[SCAN+rVV10] MgCaBa3 (010) surface (No. 63), thickness t = 12.1 Å (remark: doubtful: it includes the strain energy of another functional's geometry): specific surface energy = 0.3 J/m²
[r2SCAN+rVV10] AgCa5 (100) surface (No. 12), thickness t = 12.1 Å (remark: doubtful: it includes the strain energy of another functional's geometry): specific surface energy = 0.6 J/m²
[mBEEF] In8Zn (101) surface (No. 139), thickness t = 8.2 Å (remark: doubtful: it includes the strain energy of another functional's geometry): specific surface energy = 0.3 J/m²
[PBEsol] AgPdSc2 (110) surface (No. 123), thickness t = 9.4 Å: specific surface energy = 1.3 J/m²
[HSE06] Pt2AgB (R3m), (11-20) surface, 9.1 Å film (remark: doubtful: it includes the strain energy of another functional's geometry): specific surface energy = 1.4 J/m²
[N12] Ti2Ru3Al (P4/mmm), (101) surface, 8.6 Å film: specific surface energy = 3.0 J/m²
[r²SCAN] CoFe2 (11-20) surface (No. 187), thickness t = 3.6 Å (remark: doubtful: the reference from which the result counts may be unsound): specific surface energy = 0.7 J/m²
[PBEsol] Ga2AlLi3O6 (010) surface (No. 8), thickness t = 9.2 Å: specific surface energy = 0.8 J/m²